Calculated properties

compound, space group, case, functional, result
tantalum heminitride (Ta₂N), No. 162, (0001) face, r2SCAN+rVV10, E_vac − E_F 4.94 eV
B2 YAu, Pm-3m, (211) surface, r2SCAN, E_vac − E_F 3.19 eV
LaBi₃Ni₄O₁₂, No. 1, -, r2SCAN+U, density 8.38 g/cm3; energy above the lowest-energy combination of other phases 36 meV/atom
α-niobium hemicarbide, No. 62, (211) face, r2SCAN, E_vac − E_F 4.31 eV